Calculated properties

Cu<sub>2</sub>O<sub>4</sub>Sc in I4<sub>1</sub>/a | DFT (PBEsol) | lowest optical phonon at the zone centre (negative if imaginary) 169.3 cm⁻¹
Al<sub>3</sub>As<sub>5</sub>In<sub>4</sub>N<sub>2</sub> in R3m | PET-MAD-S 1.6 (machine-learned potential) | lowest optical phonon at the zone centre (negative if imaginary) -57.39 cm⁻¹
InSc<sub>2</sub>Zn<sub>5</sub> in Amm2 | MACE-MPA-0 (machine-learned potential) | lowest optical phonon at the zone centre (negative if imaginary) 51.01 cm⁻¹
FePdPt<sub>2</sub> in Imm2 | SevenNet-0 (machine-learned potential) | lowest optical phonon at the zone centre (negative if imaginary) -62.28 cm⁻¹
AgCuGaY in F-43m | PET-OMat-S (machine-learned potential) | lowest optical phonon at the zone centre (negative if imaginary) 90.92 cm⁻¹
LaRhSiP in P4/nmm | hybrid DFT (HSE06) | lowest optical phonon at the zone centre (negative if imaginary) 69.40 cm⁻¹
Au4Al5 in P-1 | DFT (PBEsol) | lowest optical phonon at the zone centre (negative if imaginary) 53.34 cm⁻¹
ordered Hf<sub>0.25</sub>Zr<sub>0.25</sub>Ti<sub>0.5</sub>Si<sub>2</sub> in Pm | SevenNet-l3i5 (machine-learned potential) | lowest optical phonon at the zone centre (negative if imaginary) 103.5 cm⁻¹
NbCo3Al2 in P4/mmm | DFT (PBEsol) | lowest optical phonon at the zone centre (negative if imaginary) 136.3 cm⁻¹
Ge<sub>2</sub>O<sub>6</sub>SnTi in Fm-3m | MACE-MPA-0 (machine-learned potential) | lowest optical phonon at the zone centre (negative if imaginary) -254.2 cm⁻¹
ordered NaCdAs<sub>0.5</sub>P<sub>0.5</sub> in P-4m2 | PET-OMAD-S (machine-learned potential) | lowest optical phonon at the zone centre (negative if imaginary) 70.31 cm⁻¹
CaN<sub>2</sub>O<sub>8</sub>Zr in P-3 | MACE-MPA-0 (machine-learned potential) | lowest optical phonon at the zone centre (negative if imaginary) -107.4 cm⁻¹